First-principles data

| Compound | System | Theory | Remark | Defect level (+2/0) above E_V of germanium [eV] | Defect level (+1/0) above E_V of germanium [eV] |
|---|---|---|---|---|---|
| (V_O + 2H) defect near the interface of GeO2 with the Ge(001) substrate | 0.4 Å into the amorphous GeO2 from interface 1 | HSE06 | one site in one model; one charge is only metastable; this method missed its lab check | -0.05 | -0.55 |